{"formula": "monoclinic Y2ZnSnO6", "sg": "C2/m, no. 12", "xc": "SevenNet-l3i5+D3(BJ) (machine-learned potential)", "K_0 [GPa]": 132}
{"formula": "tetragonal NbCr8", "sg": "I4/mmm, no. 139", "xc": "r2SCAN meta-GGA", "cell volume per atom [Å³ per atom]": 12.0}
{"formula": "InYS2", "sg": "P2", "case": "on the lattice of InBiS2", "xc": "DFT (PBEsol)", "computed E_gap [eV]": 0.00}
{"formula": "hexagonal Hf2CAs", "sg": "P6_3/mmc, no. 194", "xc": "DFT (PBEsol)", "cell volume per atom [Å³ per atom]": 15.5}
{"formula": "orthorhombic LaAuZn", "sg": "Pnma, no. 62", "xc": "DFT (PBEsol)", "K_0 [GPa]": 80}
{"formula": "monoclinic Sc5SiSe4S", "sg": "C2/m, no. 12", "case": "under biaxial strain of -1% in the (001) plane", "xc": "DFT-LDA", "average DOS within approximately ±0.4 eV of the Fermi level [states/eV per atom]": 0.249}
{"formula": "tetragonal Ba2SrTlO", "sg": "P4/mmm, no. 123", "xc": "MACE-MPA-0 (machine-learned potential)", "remark": "without LO-TO splitting", "highest-frequency Γ mode without LO–TO splitting [cm⁻¹]": 189}
{"formula": "tetragonal LiIn2BiSe2", "sg": "I-4m2, no. 119", "xc": "PET-MAD-S 1.6 (machine-learned potential)", "lowest optical-branch frequency at the BZ center (negative for an imaginary mode) [cm⁻¹]": 31.75}
{"formula": "CoRhNi10", "sg": "I4/mmm", "xc": "MACE-MPA-0 (machine-learned potential)", "cell volume per atom [Å³ per atom]": 11.3}
{"formula": "monoclinic Ca3Ag2AsP3", "sg": "Cm, no. 8", "xc": "LAK", "remark": "doubtful: it includes the strain energy of another functional's geometry", "formation energy from the elements [eV/atom]": -0.66}
{"formula": "Ni3CuAl2", "sg": "P3m1", "case": "+2.4% biaxial strain in the (11-20) plane, other dimensions held", "xc": "HISS", "average DOS within approximately ±0.2 eV of the Fermi level [states/eV per atom]": 0.368, "energy difference ΔE with respect to the unstrained lattice [meV atom⁻¹]": 14.43, "average in-plane stress (σ_xx + σ_yy)/2 (tensile > 0) [GPa]": 7.526}
{"formula": "orthorhombic CSe2", "sg": "Cmce, no. 64", "xc": "HISS", "average electron effective mass [mₑ]": 1.39}